chrysoberyl (beryllium aluminate), neutral O vacancy defect (Vac(O)), O-rich; r2SCAN; E_form 7.49 eV
CsCd4As3 [P4/mmm]; G0W0@r2SCAN (with r2SCAN's spin-orbit coupling added); calculated spin-orbit-corrected G0W0 minimum direct gap 0.84 eV; calculated G0W0+SOC direct–fundamental gap difference 0.00 eV